host O atom near the interface of a-HfO2 on a-In2O3, 3.2 Å into the amorphous HfO2 from interface 1, total charge +1, reaction: O-H → H on another O, sought towards the channel's middle by r²SCAN + harmonic transition-state theory (remark: one path at one site in one model; only H's modes are counted; no tunnelling; not checked against measurements) -> kinetic isotope effect on the forward rate, hydrogen over deuterium (at 125 °C) 3.7, kinetic isotope effect on the forward rate, hydrogen over deuterium (at 400 °C) 2.4, kinetic isotope effect on the reverse rate, hydrogen over deuterium (at 125 °C) 3.4, kinetic isotope effect on the reverse rate, hydrogen over deuterium (at 400 °C) 2.3
N dangling bond (backed by two Si) near the interface of nitrided SiO2 on Si0.75Ge0.25(110) strained to Si, 0.3 Å into the amorphous SiO2 from interface 2, total charge +1, reaction: N-H + H in a bond of the channel → bare N + H2 by r²SCAN + harmonic transition-state theory (remark: one path at one site in one model; a route with other bond changes is lower; only H's modes are counted; no tunnelling; not checked against measurements) -> kinetic isotope effect on the forward rate, hydrogen over deuterium (at 125 °C) 3.3, kinetic isotope effect on the forward rate, hydrogen over deuterium (at 400 °C) 2.3, kinetic isotope effect on the reverse rate, hydrogen over deuterium (at 125 °C) 1.9, kinetic isotope effect on the reverse rate, hydrogen over deuterium (at 400 °C) 2.0
normal O site near the interface of an amorphous SiO2 film on amorphous InGaZnO4 (model 2), 1.3 Å into the amorphous InGaZnO4 from interface 2, total charge +1, reaction: O-H → H on another O, sought towards the channel's middle by r²SCAN + harmonic transition-state theory (remark: one path at one site in one model; only H's modes are counted; no tunnelling; not checked against measurements) -> kinetic isotope effect on the forward rate, hydrogen over deuterium (at 125 °C) 3.9, kinetic isotope effect on the forward rate, hydrogen over deuterium (at 400 °C) 2.5, kinetic isotope effect on the reverse rate, hydrogen over deuterium (at 125 °C) 3.8, kinetic isotope effect on the reverse rate, hydrogen over deuterium (at 400 °C) 2.4
an O vacancy near the interface of amorphous Al2O3 on amorphous InGaZnO4, 2.5 Å into the amorphous InGaZnO4 from interface 2, total charge +2, reaction: H in the O vacancy + H on a nearby anion → the vacancy + H2 by r²SCAN + harmonic transition-state theory (remark: one path at one site in one model; an end point may not be fully relaxed; the reactants have a lower arrangement; only H's modes are counted; no tunnelling; not checked against measurements) -> kinetic isotope effect on the forward rate, hydrogen over deuterium (at 125 °C) 2.5, kinetic isotope effect on the forward rate, hydrogen over deuterium (at 400 °C) 1.9
Si dangling bond (backed by two Si and one O) near the interface of SiO2 on Si(001) under 1.5% biaxial tension, 0.7 Å into the Si from interface 2, total charge 0, reaction: Si• + H2 → Si-H + H by r²SCAN + harmonic transition-state theory (remark: one path at one site in one model; the released atom ends up bonded, not free; only H's modes are counted; no tunnelling; the same calculation in HSE06 missed its lab check) -> kinetic isotope effect on the forward rate, hydrogen over deuterium (at 125 °C) 4.7, kinetic isotope effect on the forward rate, hydrogen over deuterium (at 400 °C) 2.9, kinetic isotope effect on the reverse rate, hydrogen over deuterium (at 125 °C) 4.0, kinetic isotope effect on the reverse rate, hydrogen over deuterium (at 400 °C) 2.3
an N dangling bond (backed by three Ga) near the interface of Si3N4 on the polar faces of GaN, 1.0 Å into the GaN from interface 2, the N face, (000-1), of GaN against Si3N4, total charge 0, reaction: among the atoms of N• + H2, a step that breaks N-Si and forms N-H and Si-N by r²SCAN + harmonic transition-state theory (remark: one path at one site in one model; a more direct path may be much lower; only H's modes are counted; no tunnelling; not checked against measurements) -> kinetic isotope effect on the forward rate, hydrogen over deuterium (at 125 °C) 1.3, kinetic isotope effect on the forward rate, hydrogen over deuterium (at 400 °C) 1.4
C dangling bond back-bonded to three Si atoms near the interface of SiO2 on the polar (0001) and (000-1) faces of 4H-SiC, 0.8 Å into the 4H-SiC from interface 2, the C face, (000-1), of 4H-SiC against SiO2, total charge 0, reaction: C-H + H′2 → C-H′ + HH′ by r²SCAN + harmonic transition-state theory (remark: one path at one site in one model; only H's modes are counted; no tunnelling; the same calculation in HSE06 missed its lab check) -> kinetic isotope effect on the forward rate, hydrogen over deuterium (at 125 °C) 2.2, kinetic isotope effect on the forward rate, hydrogen over deuterium (at 400 °C) 2.0, kinetic isotope effect on the reverse rate, hydrogen over deuterium (at 125 °C) 2.2, kinetic isotope effect on the reverse rate, hydrogen over deuterium (at 400 °C) 2.0
regular silicon-silicon bond near the interface of Si4O5N2 on Si(001), 0.1 Å into the amorphous Si4O5N2 from interface 2, total charge 0, reaction: Si-Si + H2 → Si-H + H-Si by r²SCAN + harmonic transition-state theory (remark: one path at one site in one model; more than one step, with one saddle converged; only H's modes are counted; no tunnelling; not checked against measurements) -> kinetic isotope effect on the forward rate, hydrogen over deuterium (at 125 °C) 2.5, kinetic isotope effect on the forward rate, hydrogen over deuterium (at 400 °C) 2.2, kinetic isotope effect on the reverse rate, hydrogen over deuterium (at 125 °C) 3.5, kinetic isotope effect on the reverse rate, hydrogen over deuterium (at 400 °C) 2.2